[rev-vdW-DF2] 2-atom tin nucleus on α-cristobalite SiO2(101) bearing 4.9 single (non-geminal) silanols per nm², lowest-energy structure found, unreacted with the surface (remark: the same calculation in r2SCAN+rVV10 missed its lab check; the program warned about an electronic state): binding energy per atom against free atoms (positive if bound) = 1.57 eV
[HSE06+D3(BJ)//r2SCAN+rVV10] 6-atom Pt cluster on a free-standing MoS2 monolayer with 1/16 of the top-layer S atoms removed, lowest-energy structure found, unreacted with the surface (remark: the same calculation in r2SCAN+rVV10 missed its lab check): binding energy per atom against free atoms (positive if bound) = 4.47 eV
[HSE06+D3(BJ)//r2SCAN+rVV10] 2-atom Mo cluster on bare Si0.5Ge0.5(100), with buckled dimers (p(2×2)), lowest-energy structure found, unreacted with the surface (remark: the same calculation in r2SCAN+rVV10 missed its lab check; an atom lies within the surface; rests on an intact structure that is metastable against reacting with the surface; the program warned about an electronic state): binding energy per atom against free atoms (positive if bound) = 4.21 eV
[r2SCAN+rVV10] 6-atom Co cluster adsorbed on Si(111) whose top Si atoms each carry one CH3, lowest-energy structure found, unreacted with the surface (remark: this method missed its lab check; a larger cell may hold a lower, longer shape; rests on an intact structure that is metastable against reacting with the surface): binding energy per atom against free atoms (positive if bound) = 2.53 eV, energy to split into adsorbed clusters of 4 and 2 atoms = -3.85 eV, energy to split into adsorbed clusters of 3 and 3 atoms = -4.32 eV
[HSE06+D3(BJ)//r2SCAN+rVV10] m-HfO2(-111)-supported Mo_6 cluster (bare support), lowest-energy structure found, unreacted with the surface (remark: the same calculation in r2SCAN+rVV10 missed its lab check): binding energy per atom against free atoms (positive if bound) = 3.56 eV, energy to split into adsorbed clusters of 4 and 2 atoms = 2.93 eV
[DFT-PBEsol] 3-atom Pt nanocluster on the (0001) face of 4H-SiC, with one hydrogen atom bound to each outermost silicon atom, lowest-energy isomer located, incl. any surface reaction (remark: the same calculation in r2SCAN+rVV10 missed its lab check; it reacts with the surface, and a lower structure may well be missing; the program warned about an electronic state): binding energy per atom against free atoms (positive if bound) = 5.48 eV
[DFT-PBEsol] platinum cluster (n = 3) on a bare alpha-phase Al2O3(0001) substrate, lowest-energy structure found, unreacted with the surface (remark: the same calculation in r2SCAN+rVV10 missed its lab check; the program warned about an electronic state; the flat form isn't level): binding energy per atom against free atoms (positive if bound) = 4.07 eV
[DFT-PBEsol] W(110)-supported Sn4 cluster, lowest-energy structure found, unreacted with the surface (remark: the same calculation in r2SCAN+rVV10 missed its lab check; the program warned about an electronic state): binding energy per atom against free atoms (positive if bound) = 4.90 eV